Computed values

- film of MgAg(110) on YOF(0001): r²SCAN+rVV10 with HSE06 band edges (remark: this method failed a lab check: a barrier's change between two metals on one substrate) n-type barrier height 2.24 eV, p-type barrier height 4.42 eV
- F-43m ZnS(110) on Pna21 MgSiN2(010): r²SCAN+rVV10 with HSE06 band edges valence band offset of the film with respect to the substrate 0.46 eV, conduction band offset of the film with respect to the substrate -1.73 eV
- cubic La(111) on top of Cs2SnCl6(111): r²SCAN+rVV10 shortest interfacial contact distance 2.94 Å, potential step due to the interface dipole -0.13 eV
- Pt2Ge(10-11) on top of hexagonal La(0001): r²SCAN+rVV10 ideal work of separation 3.80 J/m², shortest interfacial contact distance 2.77 Å, contact potential across the interface 1.75 eV
- Ti3Se4(10-10) on top of PbSe(110): r²SCAN+rVV10 (remark: this method failed a lab check: work of separation) ideal work of separation 0.95 J/m²
- interface between TiN and Si(110): r²SCAN with HSE06 band edges (remark: this method failed its lab check) n-type barrier height 0.42 eV, p-type barrier height 0.70 eV; vs lab value: TiN on Si: Schottky barrier for electrons 0.49 eV (n-type), Schottky barrier for holes 0.69 eV (p-type, as-deposited reactively sputtered TiN film)
- interface between YAu and 4H-SiC(0001): r²SCAN interfacial energy σ 1.28 J/m²
- AgGaS2(101) on rhombohedral GeTe(11-20): r²SCAN+rVV10 with HSE06 band edges valence band offset of the film with respect to the substrate -1.38 eV, conduction band offset of the film with respect to the substrate 0.19 eV
- Mg(0001)/TiO2(101) (rutile structure) stack: r²SCAN+rVV10 interfacial separation 1.20 Å
- interface of AlP0.875Sb0.125 with Si0.0625Ge0.9375, coherently strained to (110)-oriented Ge: HSE06 + SOC valence band offset of the first layer with respect to the second layer -1.163 eV, theoretical band gap of the first layer 1.684 eV, theoretical band gap of the second layer 0.740 eV
- cubic HfO2(110) on top of Na2Te(110): r²SCAN+rVV10 ideal work of separation 1.09 J/m², shortest interfacial contact distance 2.27 Å, potential step due to the interface dipole -0.23 eV
- a-HfO2/crystalline HfWC2 interface, with 7 interfacial O atoms per nm²: r²SCAN with HSE06 band edges (remark: a learned potential made the glass; doubtful) p-type barrier height 3.911 eV